DFT results

crystal  space group  case  method  longitudinal speed of sound in a polycrystal [km/s]  transverse speed of sound in a polycrystal [km/s]  elastic Debye temperature [K]  observed
AuRuP  F-43m  -  PET-OMat-S (machine-learned potential)  4.403  1.817  244.3  -
Al2ZnCo  Cmcm  -  PBEsol  6.002  3.305  461.4  -
Cd7Pt3  Im-3m  -  SevenNet-0 (machine-learned potential)  2.950  1.194  144.0  -
CoCa8  Fm-3m  -  HSE06  4.028  2.183  213.9  -
YbCsBr3  Pm-3m  -  PBEsol  2.917  1.644  166.6  -
full-Heusler SnRu2Zr  -  -  PET-OMat-S (machine-learned potential)  5.656  3.171  409.3  -
TaRh  R-3m  -  PBEsol  4.639  2.073  278.9  -
tiemannite (mercury selenide)  -  -  r²SCAN  2.956  1.325  143.7  Debye temperature = 151 K
AuHf3N  Pm-3m  -  PET-OMat-S (machine-learned potential)  4.319  2.270  293.7  -
B1 indium nitride  -  -  PET-OMAD-S (machine-learned potential)  5.988  3.424  487.1  InN (P63mc): Debye temperature = 660 K (calorimetric, fit over narrow temperature range, heat capacity Debye fit)
Ta4Li3RbO12  Im-3  -  SevenNet-l3i5 (machine-learned potential)  5.879  3.686  533.6  -
SrCoCuZn  R3m  on the lattice of SrPdCuZn  PBEsol  3.696  2.108  253.4  -